| Compound | Symmetry | System | Functional | Remark | Result |
|---|---|---|---|---|---|
| Hf$_{0.5}$Zr$_{0.5}$O$_{2}$:Ge (Pca2₁, Ge on 6.25% of cation sites) | - | stress-free, one Hf$_{15}$Zr$_{15}$Ge$_{2}$O$_{64}$ SQS, monodomain, 1 = long axis, 3 = polarization direction with fluorite as the nonpolar reference | DFT-PBEsol | not checked against measurements | elastic stiffness coefficient c44 (Voigt notation) 79 GPa; elastic stiffness coefficient c55 (Voigt notation) 66 GPa; elastic stiffness coefficient c66 (Voigt notation) 107 GPa |
| the gas-phase dissociative ionization e⁻ + MoCl(CO)2 → MoCl(CO)⁺ + CO + 2 e⁻ | - | - | ωB97M-V//ωB97X-D3(BJ) | not checked against measurements; a ground state's spin is unsure | minimum energy thermochemically required for the reaction at 0 K 9.09 eV |
| gaseous B(O)H | - | name: hydridooxoboron | r2SCAN-D4//ωB97X-D3(BJ) | not checked against measurements | VIE 13.53 eV; adiabatic IP 13.12 eV |
| Al on free-standing pristine 1L 1H-WSe$_{2}$ under +4% biaxial strain (tensile) | - | - | rev-vdW-DF2 on r2SCAN+rVV10 geometries | the same calculation in r2SCAN+rVV10 missed its lab check | E$_{b}$ at the lowest-energy site, relative to the free atom (positive = bound) 1.14 eV; E$_{TS}$ (through-sheet penetration, free atom = 0) 0.26 eV |
| Si(100)-(2×1) with one OH and one H coadsorbed on each dimer in a non-alternating arrangement along the row | - | C atom (in C4F5; bonded to 2 C and F) of reacted hexafluorobutadiene (split into C4F5 (on Si) and F (on Si)), areal coverage of 0.85 per square nanometer | r2SCAN+rVV10 | other products may be lower | shortest C–C bond 1.33 Å; upper end of the C–C bond-length range 1.45 Å; d(C–F) 1.36 Å; perpendicular height above the outermost heavy atom of the adsorbate-free substrate 1.1 Å |
| single Fe atom on freestanding graphene with a H-terminated four-atom hole (one C and its three neighbours), one H on each of 6 rim atoms | - | - | RPBE on r2SCAN+rVV10 geometries | not checked against measurements | trans-sheet penetration energy barrier measured from the as-landed position 0.93 eV |
| gas-phase reaction P(NEtMe)3 → P(NHMe)(NEtMe)2 + C2H4 | - | - | ωB97M-V//PBE0-D3(BJ) | not checked against measurements | single-step enthalpy barrier at 298 K 271.2 kJ/mol; one-step activation free energy at 298 K and 1 bar 274 kJ/mol; one-step activation free energy at 500 K and 1 bar 275 kJ/mol; one-step activation free energy at 700 K and 1 bar 276 kJ/mol |
| *AlH$_{2}$I → *AlH$_{2}$ + *I on the Al/Ir-terminated IrAl(110) facet | - | - | optB88-vdW//rev-vdW-DF2 | the same calculation in rev-vdW-DF2 missed its lab check; a bond is so stretched that an adsorbate may be little more than its pieces; the barrier may be far too high, as the path may not begin at the reactant's lowest pose; the saddle is mainly another motion than the bond's breaking | activation barrier relative to the adsorbed reactant 0.57 eV |
| baddeleyite-type HfO$_{2}$ | - | $\mathrm{In_{Hf}}$ center, charge 0, spin 1/2, about C1 symmetry, nucleus: O with 2 Hf at 2.07 to 2.11 Å, 1 O at 2.33 Å and 1 In at 2.49 Å, with the most spin | DFT-HSE06 | a lower, rearranged state exists | principal component of A(¹⁷O) with the smallest absolute value 49.5 MHz; intermediate-magnitude principal value of the ¹⁷O hyperfine tensor 51.2 MHz; principal component of A(¹⁷O) with the largest absolute value -246 MHz; core contribution to the ¹⁷O Fermi contact term 84.5 MHz |
| Zn replacing Ni at the (110) twin boundary in NiSi with the MnP structure | - | one solute per 0.68 nm² of boundary area | DFT-PBEsol | not checked against measurements | E$_{seg}$ at the most stable segregation site, relative to a substitutional site in bulk NiSi (negative if bound) -0.50 eV |
| an isolated pair of neutral Zr and Sn atoms | - | lowest electronic state found, relative to the separate atoms | scalar-relativistic r2SCAN | not checked against measurements; r2SCAN's free Zr atom has a configuration that isn't the lowest in CCSD(T) | interaction potential at an internuclear distance of 1.1 Å 155.5 eV; interaction potential at an internuclear distance of 1.2 Å 104.8 eV; interaction potential at an internuclear distance of 1.3 Å 70.91 eV; interaction potential at an internuclear distance of 1.4 Å 48.00 eV; interaction potential at an internuclear distance of 1.5 Å 32.04 eV; interaction potential at an internuclear distance of 1.6 Å 21.10 eV |
| CF$_{3}$C(O)$_{2}$CHC(CF$_{3}$)O* dissociation into CHC(CF$_{3}$)O* and CF$_{3}$C(O)O* on Ir(111) | - | - | RPBE//rev-vdW-DF2 | not checked against measurements | ΔE$_{r}$ (each adsorbed species calculated separately) -1.38 eV |
| wurtzite ZnO doped with 16.7% Sr on the cation sites | - | unstressed, disorder represented by a single Zn$_{40}$Sr$_{8}$O$_{48}$ quasirandom cell | DFT (LDA) | the same calculation in r2SCAN+rVV10 missed its lab check | ion-clamped dielectric constant perpendicular to c 4.63; electronic contribution-only relative permittivity ε$_{∞}$,33, 3 ∥ c 4.68 |
| OsSi | Pm$\bar{3}$m | $\mathrm{Si_{Os}}$ center | PBEsol + dilute-defect thermodynamics | not checked against measurements | effective defect formation energy in the stoichiometric compound at low temperature 2.83 eV |
| the reaction Al(C2H5)Cl2* → Al(C2H5)Cl* + Cl* on Al-terminated γ-TiAl(110) | - | - | RPBE//rev-vdW-DF2 | - | activation barrier relative to the adsorbed reactant 0.25 eV; E$_{TS}$ − E(gas-phase reactant) -0.71 eV |
| aqueous-phase reaction of HCl with Ge(GeH$_{3}$)$_{3}$–OH (germanium cluster model) that breaks the Ge–O bond | - | extra explicit H2O: 3, etchant: 1 mol/L, preassociated, pathway: direct, no adduct | PBE0-D3(BJ)/SMD//B3LYP-D4 | this method missed its lab check | reactant-complex free energy at 25 °C, referenced to the free reactants 2.9 kJ/mol; Gibbs energy at 25 °C of the activated complex (formation of Ge–Cl, rupture of Ge–O, 2 hydrogen transfers) taking the separated reactants as zero 28.6 kJ/mol; Gibbs free energy change from the separated reactants to the product complex at 25 °C -10.4 kJ/mol |